Fe substituting for Pt in PtNiSi2 [P4mm] (1 in 8) was studied in r2SCAN, where its cell length a equals 3.262 Å, its c lattice constant equals 4.817 Å, its avg. dopant–NN distance (6 neighbors) equals 2.333 Å and its change in cell volume per atom equals -1.962 %. Within PBEsol, a slab cut parallel to the (0001) plane of Ag2Cu (t_film ≈ 13 Å, surface ∥ parent {111}_cubic) is found to have a cell length a of 2.798 Å, a nearest-neighbor distance averaged over all atoms of 2.657 Å and a thickness t measured between outermost atomic centres of 10.83 Å. zinc-blende GaN was studied in r2SCAN, where its cell length a equals 4.498 Å, its calculated density equals 6.112 g/cc, its nearest-neighbor distance averaged over all atoms equals 1.948 Å and its shortest interatomic distance d_min equals 1.948 Å. Experiment gives it a = 4.511 Å (cubic) and a density of 6.095 g/cm³ (zincblende). Sn2S3Se [No. 44] was studied in PBEsol, where its cell length a equals 7.349 Å, its unit-cell parameter b equals 7.465 Å and its c lattice constant equals 10.45 Å. An Ag atom occupying a Ge lattice site (Ag_{Ge}) in rutile GeO2 [No. 136] (25% Ag-doped) was studied in PBE, where its cell length a equals 4.610 Å, its c lattice constant equals 2.963 Å, its avg. dopant–NN distance (6 neighbors) equals 2.053 Å and its change in cell volume per atom equals 7.591 %. body-centered cubic Au was studied in PBE, where its cell length a equals 3.320 Å, its calculated density equals 17.88 g/cc, its nearest-neighbor distance averaged over all atoms equals 2.875 Å and its shortest interatomic distance d_min equals 2.875 Å. Experiment gives Au (fcc, Fm-3m) a density of 19.32 g/cm³ (273 K). An O atom occupying a N lattice site (O_{N}) (site 4 of 4) in HfZr5N6 [No. 47] (substituted fraction x = 1/12) was studied in PBEsol, where its cell length a equals 3.210 Å, its unit-cell parameter b equals 4.538 Å, its c lattice constant equals 9.659 Å, its avg. dopant–NN distance (6 neighbors) equals 2.344 Å and its change in cell volume per atom equals 0.078 %. Ta substituting for Hf (next to 2 C and 4 N) in Hf4CN3 [Cmmm] (1 in 16) was studied in r2SCAN, where its cell length a equals 6.420 Å, its unit-cell parameter b equals 9.074 Å, its c lattice constant equals 3.204 Å, its avg. dopant–NN distance (6 neighbors) equals 2.264 Å and its change in cell volume per atom equals -0.536 %. Within PBE, RuCo5 [No. 10] is found to have a cell length a of 4.408 Å, a unit-cell parameter b of 2.531 Å, a c lattice constant of 6.208 Å, a calculated density of 9.488 g/cc, a nearest-neighbor distance averaged over all atoms of 2.493 Å and a ∠(a, c) of the conventional cell of 90.19 degrees. Within PBEsol, PdNiSi [No. 38] is found to have a cell length a of 3.191 Å, a unit-cell parameter b of 11.21 Å, a c lattice constant of 6.300 Å, a calculated density of 8.543 g/cc, a nearest-neighbor distance averaged over all atoms of 2.339 Å and a shortest interatomic distance d_min of 2.232 Å. Within r2SCAN+D3(BJ), MoSSe [No. 8] is found to have a cell length a of 12.79 Å, a unit-cell parameter b of 3.238 Å, a c lattice constant of 5.594 Å, a calculated density of 5.980 g/cc, a nearest-neighbor distance averaged over all atoms of 2.439 Å and a ∠(a, c) of the conventional cell of 97.08 degrees. Within PBE, WPt3 [No. 139] is found to have a cell length a of 3.919 Å, a c lattice constant of 8.078 Å, a calculated density of 20.59 g/cc, a nearest-neighbor distance averaged over all atoms of 2.771 Å and a shortest interatomic distance d_min of 2.771 Å.